Computed values

With r²SCAN, we obtain for La2(SO4)3 (space group C2/c) (remark: without LO-TO splitting) a highest-frequency Γ mode without LO–TO splitting of 1277 1/cm.
With r²SCAN, we obtain for Ga₃S₄ (space group Pnnm, No. 58) (remark: without LO-TO splitting) a highest-frequency Γ mode without LO–TO splitting of 444 1/cm.